Calculated properties

Nb4 Ru1 V1 (P4/mmm, No. 123) was studied in PBEsol, where its bulk modulus equals 209 GPa.
Within PBEsol, Ag2 Ga1 Si1 Sr1 (I4mm, No. 107) is found to have a bulk modulus of 74 GPa.